crystal, symmetry, case, theory, result
ZrAu, P4/mmm, -, r2SCAN+rVV10, crystallographic density Dx 12.35 g cm⁻³; energy above the convex hull of competing phases 74 meV atom⁻¹; cohesive energy of the solid 5.42 eV per atom; DOS at EF 0.85 per eV per atom
GaZn2Pt, P6_3/mmc, -, r²SCAN, crystallographic density Dx 10.51 g cm⁻³; energy above the convex hull of competing phases 2 meV atom⁻¹; cohesive energy of the solid 3.33 eV per atom; DOS at EF 0.21 per eV per atom
PrCo2Ge2, I4/mmm, no spin, r²SCAN, crystallographic density Dx 8.10 g cm⁻³; DOS at EF 0.53 per eV per atom
Nb2ZrB4, Immm, -, r²SCAN, crystallographic density Dx 6.96 g cm⁻³; energy above the convex hull of competing phases 24 meV atom⁻¹; cohesive energy of the solid 7.11 eV per atom; DOS at EF 0.15 per eV per atom
ZnAg2SiTeS3, Cm, -, r2SCAN+rVV10, crystallographic density Dx 4.95 g cm⁻³; energy above the convex hull of competing phases 107 meV atom⁻¹; cohesive energy of the solid 3.52 eV per atom
PtHfSi, Pnma, -, GGA-PBEsol, crystallographic density Dx 14.09 g cm⁻³; energy above the convex hull of competing phases -99 meV atom⁻¹; DOS at EF 0.09 per eV per atom
SnNi15Fe4, P4/mmm, -, r²SCAN, crystallographic density Dx 9.05 g cm⁻³; energy above the convex hull of competing phases 13 meV atom⁻¹; cohesive energy of the solid 4.70 eV per atom; DOS at EF 0.57 per eV per atom
Zn8Ti7SiN16, P1, -, GGA-PBEsol, crystallographic density Dx 4.96 g cm⁻³; energy above the convex hull of competing phases 35 meV atom⁻¹
Au3F8, P21/c, -, r2SCAN+rVV10, crystallographic density Dx 8.01 g cm⁻³; energy above the convex hull of competing phases -20 meV atom⁻¹; cohesive energy of the solid 2.82 eV per atom
BaCuGa3, Cmcm, -, r2SCAN+rVV10, crystallographic density Dx 6.52 g cm⁻³; energy above the convex hull of competing phases 45 meV atom⁻¹; cohesive energy of the solid 3.49 eV per atom; DOS at EF 0.38 per eV per atom
MgB2O4, P21/c, -, r²SCAN, crystallographic density Dx 3.29 g cm⁻³; energy above the convex hull of competing phases 37 meV atom⁻¹; cohesive energy of the solid 6.36 eV per atom
Tl3BO3, P6_3/m, -, r²SCAN, crystallographic density Dx 7.94 g cm⁻³; energy above the convex hull of competing phases -44 meV atom⁻¹; cohesive energy of the solid 4.45 eV per atom